{"compound": "the gas-phase dissociative electron attachment e⁻ + AlClBr → AlCl⁻ + Br", "method": "PBE0-D3(BJ)//ωB97X-D3(BJ)", "remark": "not checked against measurements", "reaction threshold energy from thermochemistry at 0 K [eV]": 2.20}
{"compound": "gas-phase DEA pathway of WO2(NH2) with WO2⁻ as the ionic fragment and NH2 as the neutral fragment", "method": "PBE0-D3(BJ)//ωB97X-D3(BJ)", "remark": "not checked against measurements", "reaction threshold energy from thermochemistry at 0 K [eV]": 2.56}